alpha-cristobalite SiO₂ (101) surface bearing 4.9 F per square nanometre, ligand transfer F* + AlH(CH3)2 → H* + AlF(CH3)2, which hands H to a top Si atom (originally bonded to 3 O and 1 F), 1.63 nm^2 surface supercell; RPBE//r²SCAN+rVV10 (remark: r2SCAN+rVV10 missed its lab check on barriers; a higher saddle may lie on the way); forward activation barrier starting from the adsorbed reactant: 0.11 eV; ETS relative to the separated reactants: 0.20 eV; backward barrier from the adsorbed product state: 0.33 eV; overall activation barrier including product desorption (maximum energy increase from any state to a subsequent one): 0.20 eV